DFT results

* MoW3O8 [#221]: HISS shear modulus (Hill average) 205.7 GPa, Young's modulus (Hill average) 513.3 GPa, highest zone-centre vibration of the computed cell 752.3 cm⁻¹, largest spin moment on one atom 1.512 μB, Poisson's ratio (Hill average) 0.247, longitudinal speed of sound in a polycrystal 7.487 km/s
* HgZn3Se2Te2 [#160]: Stillinger-Weber (force field) shear modulus (Hill average) 25.18 GPa, Young's modulus (Hill average) 67.07 GPa, elastic constant C11 103.2 GPa, elastic constant C12 51.07 GPa, elastic constant C13 46.15 GPa, elastic constant C33 105.2 GPa
* CsTlIn2Cl4 [P2/m]: DFT-PBEsol shear modulus (Hill average) 6.45 GPa, Young's modulus (Hill average) 17.55 GPa, Poisson's ratio (Hill average) 0.360, longitudinal speed of sound in a polycrystal 2.592 km/s, transverse speed of sound in a polycrystal 1.213 km/s
* Zr4Si3Ge5 [Cm]: PET-MAD-S 1.6 (machine-learned potential) shear modulus (Hill average) 75.67 GPa, Young's modulus (Hill average) 183.3 GPa, highest zone-centre vibration of the computed cell 354.3 cm⁻¹, energy of mixing from ZrSi2 and ZrGe2 in the Cmcm structure 14.90 meV/atom, Poisson's ratio (Hill average) 0.211, longitudinal speed of sound in a polycrystal 5.718 km/s
* Zr3S2Se4 [R3]: GFN1-xTB (tight binding) (remark: doubtful: it relaxed to a cell whose proportions differ from the given one's by over 8%) shear modulus (Hill average) 16.00 GPa, Young's modulus (Hill average) 42.50 GPa, elastic constant C11 89.83 GPa, elastic constant C12 27.78 GPa, elastic constant C13 23.25 GPa
* Cd2Zn3Se2Te3 [#160]: DFT-PBEsol shear modulus (Hill average) 19.31 GPa, Young's modulus (Hill average) 51.31 GPa, elastic constant C11 78.97 GPa, elastic constant C12 35.17 GPa, elastic constant C13 32.35 GPa
* Pb3SnSe2Te2 [#160]: PET-MAD-S 1.6 (machine-learned potential) shear modulus (Hill average) 20.52 GPa, Young's modulus (Hill average) 52.72 GPa, elastic constant C11 68.87 GPa, elastic constant C12 23.35 GPa, elastic constant C13 32.50 GPa, elastic constant C33 53.75 GPa
* Sb2Te2Se [#11]: DFT-PBEsol shear modulus (Hill average) 16.05 GPa, Young's modulus (Hill average) 41.76 GPa, Poisson's ratio (Hill average) 0.301, longitudinal speed of sound in a polycrystal 2.963 km/s, transverse speed of sound in a polycrystal 1.582 km/s, elastic Debye temperature 169.5 K
* Sc6YInO12 [#148]: MACE-MPA-0 (machine-learned potential) shear modulus (Hill average) 70.06 GPa, Young's modulus (Hill average) 183.5 GPa, elastic constant C11 259.4 GPa, elastic constant C12 102.0 GPa, elastic constant C13 122.9 GPa, elastic constant C33 229.8 GPa
* Ba2SiGeO6 [#4]: MACE-MPA-0 (machine-learned potential) shear modulus (Hill average) 26.20 GPa, Young's modulus (Hill average) 67.13 GPa, highest zone-centre vibration of the computed cell 956.9 cm⁻¹, energy of mixing from BaSiO3 and BaGeO3 in the P212121 structure 2.488 meV/atom, Poisson's ratio (Hill average) 0.281, longitudinal speed of sound in a polycrystal 4.361 km/s
* KRbTiF4Cl2 [#8]: PBE0 shear modulus (Hill average) 7.48 GPa, Young's modulus (Hill average) 19.16 GPa, highest zone-centre vibration of the computed cell 600.6 cm⁻¹, energy of mixing from Rb2TiF4Cl2 and K2TiF4Cl2 in the C2/m structure 2.233 meV/atom, Poisson's ratio (Hill average) 0.280, longitudinal speed of sound in a polycrystal 2.983 km/s
* Ca2LaGaN [#123]: PET-MAD-S 1.6 (machine-learned potential) shear modulus (Hill average) 36.88 GPa, Young's modulus (Hill average) 91.95 GPa, elastic constant C11 99.44 GPa, elastic constant C12 36.28 GPa, elastic constant C13 37.50 GPa, elastic constant C33 126.5 GPa
* Hf2ZnGa5 [#65]: PET-OMAD-S (machine-learned potential) shear modulus (Hill average) 67.96 GPa, Young's modulus (Hill average) 168.2 GPa, highest zone-centre vibration of the computed cell 228.9 cm⁻¹, Poisson's ratio (Hill average) 0.238, longitudinal speed of sound in a polycrystal 4.517 km/s, transverse speed of sound in a polycrystal 2.649 km/s
* CoIr3Sb4Se4 [#146]: SevenNet-0 (machine-learned potential) shear modulus (Hill average) 35.31 GPa, Young's modulus (Hill average) 95.99 GPa, elastic constant C11 163.3 GPa, elastic constant C12 94.23 GPa, elastic constant C13 89.63 GPa, elastic constant C33 151.6 GPa
* Ba4Pt4ZnCd3 [#44]: PET-MAD-S 1.6 (machine-learned potential) shear modulus (Hill average) 16.10 GPa, Young's modulus (Hill average) 43.80 GPa, highest zone-centre vibration of the computed cell 168.0 cm⁻¹, energy of mixing from BaPtZn and BaPtCd in the P63/mmc structure 3.952 meV/atom, Poisson's ratio (Hill average) 0.360, longitudinal speed of sound in a polycrystal 2.926 km/s
* Cd2BeZnS3Se [#6]: PET-OMAD-S (machine-learned potential) shear modulus (Hill average) 26.07 GPa, Young's modulus (Hill average) 69.22 GPa, highest zone-centre vibration of the computed cell 492.4 cm⁻¹, energy of mixing from Cd2Zn2S3Se and Cd2Be2S3Se in the Amm2 structure 11.72 meV/atom, Poisson's ratio (Hill average) 0.328, longitudinal speed of sound in a polycrystal 4.669 km/s
* AgRuGa [#47]: SevenNet-l3i5 (machine-learned potential) shear modulus (Hill average) 41.30 GPa, Young's modulus (Hill average) 111.4 GPa, Poisson's ratio (Hill average) 0.348, longitudinal speed of sound in a polycrystal 4.701 km/s, transverse speed of sound in a polycrystal 2.267 km/s, elastic Debye temperature 283.4 K
* RbBa2TaO5 [#71]: DFT-PBEsol shear modulus (Hill average) 35.55 GPa, Young's modulus (Hill average) 94.23 GPa, Poisson's ratio (Hill average) 0.325, longitudinal speed of sound in a polycrystal 4.571 km/s, transverse speed of sound in a polycrystal 2.326 km/s
* LaPdNiZn [#160]: SevenNet-l3i5 (machine-learned potential) shear modulus (Hill average) 29.32 GPa, Young's modulus (Hill average) 79.97 GPa, elastic constant C11 143.5 GPa, elastic constant C12 80.70 GPa, elastic constant C13 74.73 GPa, elastic constant C33 135.1 GPa
* Li2BaSrSb2 [P-4m2]: SevenNet-l3i5 (machine-learned potential) (remark: doubtful: the cell is unstable against strain in DFT) shear modulus (Hill average) 4.91 GPa, Young's modulus (Hill average) 13.94 GPa, elastic constant C11 36.56 GPa, elastic constant C12 29.38 GPa, elastic constant C13 21.29 GPa, elastic constant C33 44.14 GPa
* Cs2SrSe2O8 [#166]: DFT-PBEsol shear modulus (Hill average) 12.75 GPa, Young's modulus (Hill average) 33.84 GPa, elastic constant C11 51.66 GPa, elastic constant C12 34.01 GPa, elastic constant C13 19.28 GPa, elastic constant C33 48.40 GPa
* V4I5Br3 [#8]: MACE-MPA-0+D3(BJ) (machine-learned potential) (remark: not the ground state) shear modulus (Hill average) 10.66 GPa, Young's modulus (Hill average) 26.65 GPa, highest zone-centre vibration of the computed cell 229.2 cm⁻¹, energy of mixing from VI2 and VBr2 in the P-3m1 structure 11.77 meV/atom, Poisson's ratio (Hill average) 0.250
* Ta4Cu3AgAl4 [#10]: MACE-MPA-0 (machine-learned potential) shear modulus (Hill average) 96.50 GPa, Young's modulus (Hill average) 246.8 GPa, highest zone-centre vibration of the computed cell 441.2 cm⁻¹, energy of mixing from TaCuAl and TaAgAl in the Imma structure 6.686 meV/atom, Poisson's ratio (Hill average) 0.279, longitudinal speed of sound in a polycrystal 5.477 km/s
* ZrW2Si6 [#21]: DFT-PBEsol shear modulus (Hill average) 143.2 GPa, Young's modulus (Hill average) 345.7 GPa, Poisson's ratio (Hill average) 0.207, longitudinal speed of sound in a polycrystal 6.886 km/s, transverse speed of sound in a polycrystal 4.186 km/s, elastic Debye temperature 569.1 K